formula	functional	result
Bi₂O₃(11-1)/BP(110) junction	r2SCAN+rVV10 with HSE06 band edges	valence band lineup (film measured from the substrate) -0.805 eV; conduction band lineup (film measured from the substrate) 0.305 eV
TiSi₂(001) [Fddd] on a La₂O₂Se(0001) substrate	r2SCAN+rVV10	shortest interatomic distance across the interface 1.73 angstrom; interface dipole 1.43 eV